First-principles data

Formula, Space group, Functional, Result
GaW4S8, "F-43m, no. 216", r²SCAN, average Bader charge of Ga 1.31 e; average Bader charge of W 1.38 e; average Bader charge of S -0.85 e
Y2Ni4PtGe3, "P-4m2, no. 115", r²SCAN, shortest Ni–Ge distance 2.29 Å; shortest Ni–Pt distance 2.46 Å; shortest Y–Ni distance 3.02 Å
Y2Ni4ZnSi3, P-4m2, r²SCAN, PDOS(EF) of yttrium 4d orbitals per eV per atom of Y 0.68; PDOS(EF) of nickel 3d orbitals per eV per atom of Ni 0.56; PDOS(EF) of zinc 3d orbitals per eV per atom of Zn 0.017; PDOS(EF) of silicon 3p orbitals per eV per atom of Si 0.37
Zr3Al5, "Pmmm, no. 47", r²SCAN, "ħω_p (intraband, unscreened) 4.08 eV; minimum unscreened ħω_p over polarizations 3.67 eV; lowest plasmon excitation energy 16.27 eV; solar-weighted absorptance of an optically thick sample 44 %; light transmittance τv of a 10 nm layer 23 %; width of the energy range where the principal components of Re ε differ in sign 0.00 eV"
La7Y, Fm-3m, r²SCAN, "colour parameter L* 88; redness (a*) -1; CIE b* 1; CIE 1976 a,b chroma 1"
Ba5Ga6H2, "P-3c1, no. 165", r²SCAN, size of the H NMR quadrupolar coupling CQ 0.0036 MHz; highest H NQR frequency 0.0027 MHz
Rb2PuHCl6, "P-1, no. 2", r²SCAN+U, size of the H NMR quadrupolar coupling CQ 0.043 MHz; highest H NQR frequency 0.032 MHz
ZrTiMo, "Imma, no. 74", r²SCAN, average interband dielectric loss factor ε″ over the 800–2500 nm band 52
Ba2SrBi2, P-3m1, r²SCAN+rVV10, theoretical smallest same-k valence-to-conduction gap with SOC 0.36 eV
LaPtZnGe2, "I-4m2, no. 119", r²SCAN, density of states at the Fermi level 0.24 per eV per atom
CaAu7Ga2Sn2, "Cmmm, no. 65", r²SCAN, Sn 5s electron count per atom (filled states) 1.7; EF-referenced center of mass of the occupied Sn 5s partial DOS -6.94 eV; Sn 5p electron count per atom (filled states) 2.6; EF-referenced center of mass of the occupied Sn 5p partial DOS -3.66 eV
Ca2IrZn, "R3m, no. 160", r²SCAN+rVV10, bare plasma frequency ωpl 4.09 eV; Fermi-surface rms average of vF 5.14 ×10⁵ m/s; ρλ 16.4 ×10⁻¹⁶ Ω m²; min. plasma freq. 3.90 eV; largest principal plasma frequency 4.43 eV; ρ0λ along the best axis 13.8 ×10⁻¹⁶ Ω m²
LaMnSe3, "Pnma, no. 62", r²SCAN, La 5d electron count per atom (filled states) 1.8; La 4f electron count per atom (filled states) 0.2; EF-referenced center of mass of the occupied La 4f partial DOS -2.02 eV; Mn 3d electron count per atom (filled states) 5.3; EF-referenced center of mass of the occupied Mn 3d partial DOS -3.44 eV; Se 4p electron count per atom (filled states) 4.6
Sr3Cu2O5, "Immm, no. 71", r²SCAN, "band gap pressure coefficient 1.7 meV/GPa; theoretical derivative of the band gap with respect to ln V -0.19 eV; theoretical direct-gap volume deformation potential aV -0.31 eV; volume dependence of the magnetic moment, ∂ln m/∂ln V 0.17; bulk modulus (K) 110 GPa"
Li4HgAs2, "R-3m, no. 166", r²SCAN, conduction-band effective mass parallel to the ab plane 0.50 m_e; electron effective mass along c 0.46 m_e
BaWF6, "C2/m, no. 12", r²SCAN+U, electron effective mass mn* (density of states) 21 m_e; conduction band effective density of states Nc at 300 K 2.5e+21 per cm³; energy of the next same-spin conduction band above the lowest conduction band 1.96 eV; spin splitting between the conduction band edges 1.01 eV; hole mass 12 m_e; density of states effective mass of holes 6.3 m_e